Simulation summary

TmOsB4 [Pbam] | r2SCAN meta-GGA | resistivity times mean free path along worst axis 34.7 ×10⁻¹⁶ Ω m²
Sc3HfSb4 [Cmmm] | r2SCAN+rVV10 | resistivity times mean free path along worst axis 24.4 ×10⁻¹⁶ Ω m²
Ga1 Pt2 Ti3 [P4/mmm] | r2SCAN meta-GGA | resistivity times mean free path along worst axis 27.3 ×10⁻¹⁶ Ω m²
Al1 Cu1 Y2 [P4/mmm] | r2SCAN meta-GGA | resistivity times mean free path along worst axis 17.9 ×10⁻¹⁶ Ω m²
C2 Se1 Te1 Y4 [P-6m2] | r2SCAN meta-GGA | resistivity times mean free path along worst axis 283 ×10⁻¹⁶ Ω m²
Ni1 Sn7 Y3 [Amm2] | r2SCAN meta-GGA | resistivity times mean free path along worst axis 37.3 ×10⁻¹⁶ Ω m²
Ba1 Cu1 Ni2 [R3m] | r2SCAN meta-GGA | resistivity times mean free path along worst axis 48.0 ×10⁻¹⁶ Ω m² | spin polarisation of current 44 %
LaPdAs [P63/mmc] | r2SCAN meta-GGA | resistivity times mean free path along worst axis 409 ×10⁻¹⁶ Ω m²
Au1 Mn7 N2 [P4/mmm] | r2SCAN meta-GGA | resistivity times mean free path along worst axis 23.3 ×10⁻¹⁶ Ω m² | spin polarisation of current 12 %
Ba2 Mg6 Si3 [P-62m] | r2SCAN meta-GGA | resistivity times mean free path along worst axis 73.4 ×10⁻¹⁶ Ω m²
Al15 Cu2 Ga3 La5 [I4mm] | r2SCAN meta-GGA | resistivity times mean free path along worst axis 34.0 ×10⁻¹⁶ Ω m²
Mg14 Sb1 Zn1 [P-6m2] | r2SCAN meta-GGA | resistivity times mean free path along worst axis 19.5 ×10⁻¹⁶ Ω m²
Ta11Nb4B20 [Immm] | r2SCAN meta-GGA | resistivity times mean free path along worst axis 14.3 ×10⁻¹⁶ Ω m²
Ce2 Ni2 Si2 Y1 [R-3m] | r2SCAN meta-GGA | resistivity times mean free path along worst axis 32.0 ×10⁻¹⁶ Ω m² | spin polarisation of current 11 %
Te3 Zr2 [C2/m] | r2SCAN+rVV10 | resistivity times mean free path along worst axis 83.9 ×10⁻¹⁶ Ω m²
Ag2 Mg1 Sr1 Zn2 [P-3m1] | r2SCAN meta-GGA | resistivity times mean free path along worst axis 25.3 ×10⁻¹⁶ Ω m²
ScMgCo [Cmcm] | r2SCAN meta-GGA | resistivity times mean free path along worst axis 19.8 ×10⁻¹⁶ Ω m² | spin polarisation of current 45 %
Mo15 S19 [P63/m] | r2SCAN meta-GGA | resistivity times mean free path along worst axis 195 ×10⁻¹⁶ Ω m² | spin polarisation of current 12 %
Ir2 Pt4 W1 [C2/m] | r2SCAN meta-GGA | resistivity times mean free path along worst axis 13.5 ×10⁻¹⁶ Ω m²
Ga8 Ir2 Mn1 [C2/m] | r2SCAN meta-GGA | resistivity times mean free path along worst axis 65.0 ×10⁻¹⁶ Ω m²
Au1 Bi4 Te7 [P-3m1] | r2SCAN+rVV10 | resistivity times mean free path along worst axis 105 ×10⁻¹⁶ Ω m²
Fe1 Se1 Te1 [Pmn21] | r2SCAN meta-GGA | resistivity times mean free path along worst axis 64.4 ×10⁻¹⁶ Ω m²
B3 C1 Hf3 [Cmcm] | r2SCAN meta-GGA | resistivity times mean free path along worst axis 34.0 ×10⁻¹⁶ Ω m²
D019 WIr3 [P63/mmc] | r2SCAN meta-GGA | resistivity times mean free path along worst axis 11.8 ×10⁻¹⁶ Ω m²